Relaxed structures from a DFT study of the aqueous cleavage of the In-P bond of In(OH)2(H2O)-PH2 (a cluster model of InP) by water; 3 further explicit waters, hydrolysis

They can include metastable forms and fragments. Learned potentials proposed many of the starting structures.

An intermediate (14 H, 1 In, 7 O and 1 P atoms, singlet), relaxed in B3LYP-D4 in a continuum of water:
23
pbc="F F F"
O -1.193 0.058 1.764
In 0.265 0.537 0.295
O 1.42 0.637 -1.485
O -1.383 1.821 -0.716
P 1.929 -1.476 1.289
O 1.232 2.148 1.257
O -0.815 -1.123 -0.977
O -1.935 -2.367 1.123
O -0.176 1.954 -3.101
H -0.792 0.149 2.641
H -1.717 -1.455 1.5
H -1.449 2.7 -0.31
H 0.894 2.227 2.162
H 1.788 -2.768 0.741
H 3.326 -1.319 1.162
H -0.181 -1.666 -1.47
H -1.275 -1.738 -0.343
H 0.513 1.424 -2.588
H 2.219 1.157 -1.309
H 1.85 -1.791 2.662
H -2.901 -2.43 1.127
H -1.087 1.975 -1.657
H -0.532 1.347 -3.767

The products' complex (14 H, 1 In, 7 O and 1 P atoms, singlet), relaxed in B3LYP-D4 in a continuum of water:
23
pbc="F F F"
O -0.828 -1.037 -0.306
In 0.951 -0.3 0.491
O 0.899 0.688 2.323
O 0.712 1.768 -0.492
P -1.335 1.309 -3.123
O -1.236 -3.261 1.05
O 2.725 -0.688 -0.483
O 1.229 -2.339 1.569
O -0.305 2.961 1.708
H -1.491 -0.332 -0.359
H 0.591 0.089 3.02
H 0.282 2.366 0.178
H 0.108 1.732 -1.266
H -1.004 0.224 -3.974
H -2.652 0.868 -2.836
H -1.235 -2.437 0.477
H -1.314 -4.006 0.435
H 2.96 0.074 -1.034
H 0.114 2.145 2.11
H 1.941 -2.871 1.179
H -1.704 2.2 -4.163
H 0.201 3.711 2.054
H 0.389 -2.863 1.441

The reactants' complex (14 H, 1 In, 7 O and 1 P atoms, singlet), relaxed in B3LYP-D4 in a continuum of water:
23
pbc="F F F"
O -0.967 -0.976 -0.42
In -0.355 1.056 -0.387
O -1.433 1.289 1.761
O 1.042 0.514 -2.254
P -1.471 3.019 -1.48
O 1.419 0.978 0.72
O 1.264 -2.068 -1.487
O -1.59 -1.385 2.128
O 2.832 -1.257 0.653
H 0.382 -1.823 -1.097
H 2.294 -0.412 0.741
H 1.276 -0.444 -2.11
H -2.33 1.648 1.665
H -1.884 2.258 -2.608
H -2.693 2.83 -0.778
H 1.264 1.309 1.618
H 2.658 -1.756 1.465
H 1.887 -1.916 -0.737
H -1.758 -1.082 -0.971
H -0.827 -1.771 2.582
H -1.341 -1.363 1.157
H -1.553 0.354 2.078
H 1.884 0.997 -2.237
